Computed values

diamond (C), substitutional rhodium dopant (Rh_C) by r2SCAN with HSE06 band edges -> most positive stable charge 1 e, minimum stable charge q_min -1 e
hexagonal BN, substitutional bromine on the nitrogen site (Br_N) by hybrid DFT (HSE06) -> most positive stable charge 2 e, minimum stable charge q_min -2 e
AlAs, substitutional manganese on the aluminum site (Mn_Al) by hybrid DFT (HSE06) (remark: a charge may not be stable; this method missed its lab check) -> most positive stable charge 1 e
cubic SrTiO3, substitutional tungsten on the titanium site (W_Ti) by r2SCAN with HSE06 band edges (remark: a further charge may be stable) -> most positive stable charge 2 e, minimum stable charge q_min 0.00 e